Computed values

| crystal | symmetry | case | expt. | theory | remark | maximum zone-center phonon frequency (no LO-TO splitting) [cm-1] |
|---|---|---|---|---|---|---|
| LiH2OCl | Cmcm | (100) plane strained biaxially by +1.5%, remaining dimensions unchanged | - | DFT (PBE) | without LO-TO splitting | 3391 |
| ordered Ga0.5Al0.5Bi | P-4m2 | +2% [001] uniaxial strain | - | RPBE | without LO-TO splitting | 265 |
| hafnium sulfide Hf2S | P63/mmc | P = 4 GPa | - | PET-MAD-S 1.6 (machine-learned potential) | without LO-TO splitting | 327 |
| ScAlN2 | P3m1 | on the lattice of GaAlN2 | - | PBE+rVV10L | without LO-TO splitting | 768 |
| Ga2AlP2As | I-4m2 | - | - | DFT (PBEsol) | without LO-TO splitting | 430 |
| intermetallic Ag2CuAl | P4/mmm | P = 4 GPa | - | MACE-MPA-0 (machine-learned potential) | without LO-TO splitting | 256 |
| KScZr2O6 | P4/mmm | - | - | MACE-MPA-0 (machine-learned potential) | without LO-TO splitting | 827 |
| NbSe2 | - | sheet, on the lattice of NbS2 | - | DFT (PBE) | without LO-TO splitting | 307 |
| ordered W0.5Mo0.5O2 | Cmmm | +1.5% [010] uniaxial strain | - | DFT (PBE) | without LO-TO splitting | 697 |
| t-Se | - | +0.8% biaxial strain parallel to (0001) | unstrained Se (trigonal, P3121): highest zone-centre phonon 29.5 meV (A1 mode, Raman) | PBE+D3(BJ) | without LO-TO splitting | 204 |
| β-LiAl | Fd-3m | +0.75% biaxial strain in the (001) plane | - | revPBE | without LO-TO splitting | 383 |
| scandium indium gallium oxide ScIn2GaO6 | R3 | - | - | MACE-MPA-0 (machine-learned potential) | without LO-TO splitting | 612 |
| WTiRu2O8 | P2/m | - | - | PET-MAD-S 1.6 (machine-learned potential) | without LO-TO splitting | 732 |
| ScSe | Fm-3m | on the lattice of ScS | - | DFT (PBEsol) | without LO-TO splitting | 324 |
| ZrSiC2 | P3m1 | - | - | DFT (PBEsol) | without LO-TO splitting | 823 |
| TaAsCl | - | nanosheet, uniaxial strain of +0.8% parallel to the shortest primitive vector | - | DFT (PBEsol) | doubtful: the cells may differ in a second way, such as a distortion that only some of them made, so their differences needn't come from the stated change; without LO-TO splitting | 313 |